Simulation summary

HISS gives the (11-20) surface of Mo2CSi [P-6m2] (8.9 Å film) a density of states within about 0.2 eV of the Fermi level of 0.325 states/eV per atom.
EV93 gives the neutral copper self-interstitial (Cu_i) in orthorhombic RbCu2Br3 [Cmcm] (24-atom cell) a net spin moment of the cell of 0.978 μB and a largest spin moment on one atom of 0.180 μB.
r²SCAN gives monoclinic CeRuSn(001) [C2/m] (4.8 Å film) a calculated band gap of 0.00 eV.
optB88-vdW gives monoclinic Pd4CuIn [C2/m] a density of states within about 0.4 eV of the Fermi level of 0.516 states/eV per atom.
LDA predicts that a neutral O vacancy in BiTeS2O [P4/nmm] (40-atom cell) has a density of states within about 0.4 eV of the Fermi level of 0.207 states/eV per atom.
TASK predicts that Pb3Sn2S2Te3 [Cm] (remark: doubtful) has a mean electron mass of 0.16 m_e.
PET-OMat-S+D3(BJ) (machine-learned potential) gives the (11-20) surface of SrSnO3 [R-3c] (5.8 Å film) a surface energy of 1.17 J/m2.
r2SCAN+D3(BJ) gives magnesium at the niobium position (Mg_Nb) in 1T-NbS2 [P-3m1] (11.1% Mg) a lattice constant a of 3.415 Å, a lattice constant c of 5.838 Å, a mean distance from the doped site to its 6 nearest neighbours of 2.529 Å and a change in volume per atom of 2.076 %.
r2SCAN+rVV10 predicts that the (110) surface of RbCl2F [P4/mmm] (8.4 Å film) has a calculated band gap of 2.77 eV.
PBEsol+DMFT predicts that a neutral magnesium-on-iron antisite (Mg_Fe) in hexagonal Mg2FeGa3 [P6_3/mmc] (36-atom cell) has a largest lasting moment of a d shell in the paramagnet of 0.917 μB and a largest instantaneous moment of a d shell of 1.915 μB.
PET-OMAD-S (machine-learned potential) predicts that LaGa2Si2 [P-3m1] has an elastic constant C44 of 42.66 GPa, a Poisson's ratio (Hill average) of 0.333, a longitudinal speed of sound in a polycrystal of 4.482 km/s, a transverse speed of sound in a polycrystal of 2.243 km/s and an elastic Debye temperature of 271.4 K.
HSE06 gives a 2D sheet of ZrNbSe4 a work function of 5.09 eV.